Computed values

Compound; Symmetry; Theory; Result
ZnCuSr; C2/m, No. 12; r2SCAN; "elastic tensor component C11 56.6 GPa; elastic tensor component C12 25.9 GPa; elastic tensor component C13 28.6 GPa; elastic tensor component C22 69.3 GPa; elastic tensor component C23 37.0 GPa; elastic tensor component C33 72.7 GPa"
Sn2La6SbSe3; C2/m, No. 12; r2SCAN+rVV10; "EFG tensor eigenvalue Vzz for Sn 0.52 ×10²¹ V/m²; tin electric field gradient (EFG) asymmetry parameter 0.15; EFG tensor eigenvalue Vzz for Sb 2.66 ×10²¹ V/m²; antimony electric field gradient (EFG) asymmetry parameter 0.49; Sb NQCC (absolute value) 34.9 MHz; highest Sb NQR frequency 10.0 MHz"
ZnTiZr4; Cmmm, No. 65; r2SCAN; "400–700 nm absorption cross section per volume of a sphere in water in the small-particle limit 14 μm²/μm³; 700–1350 nm absorption cross section per volume of a sphere in water in the small-particle limit 3.9 μm²/μm³"
C14H10CdO6; P2/c, No. 13; r2SCAN+rVV10 shifted to the HSE06 gap; "index of refraction at 589 nm for light polarized 5° from the c-axis 1.60; nb(589 nm) 1.89; refractive index at 589 nm nearly normal to the bc plane 2.11"
Cs2LiAlH6; P-3m1; r2SCAN; electron effective mass 0.45 mₑ
SnY2N; P63/mmc, No. 194; r2SCAN; "G 61.5 GPa; Young's modulus 153 GPa; Poisson's ratio 0.24; mass density 6.20 g/cm3; K 99.4 GPa; universal anisotropy index (5G_V/GR + KV/KR − 6) 0.01"
C12H8Br2O; Ccc2, No. 37; r2SCAN+rVV10; electron effective mass 3.40 mₑ
RbGaPH; P3m1; r2SCAN; "density of states effective mass for electrons 0.20 mₑ; conduction band effective density of states Nc at 300 K 2.3e+18 per cm³; energy difference between the first and second conduction bands 1.43 eV; effective hole mass 0.76 mₑ; valence band DOS mass 1.6 mₑ; effective density of states at the valence band edge at 300 K 4.9e+19 per cm³"
α-Zn3BO7P; -; r2SCAN; "dE_g/dP 39.1 meV/GPa; computed dE_g/d ln V -4.02 eV; computed direct-gap volume deformation potential aV -3.52 eV; K 103 GPa"
ZnSn2F6; P21/c; r2SCAN; "mean Bader effective charge QB of Zn 1.51 e; mean Bader effective charge QB of Sn 1.59 e; mean Bader effective charge QB of F -0.78 e"
Co8TiSc3; R3m, No. 160; r2SCAN; mean atomic volume 13.3 Å^3/atom
MgZnSnSe4; I-4; HSE06; "computed Eg^dir 2.19 eV; computed Eg (with SOC) 2.06 eV; computed smallest direct gap including spin–orbit coupling (SOC) 2.06 eV"
ZnPt6Rh; P4/mmm, No. 123; r2SCAN; magnetic moment on the rhodium atom 0.94 μB
Sn3Nb2Hf3; P63/mcm, No. 193; r2SCAN; heat of formation -0.39 eV atom⁻¹
RuY2Si2; C2/m, No. 12; r2SCAN; B0 108 GPa
CuRh3V2; P2/m, No. 10; r2SCAN; mean atomic volume 13.3 Å^3/atom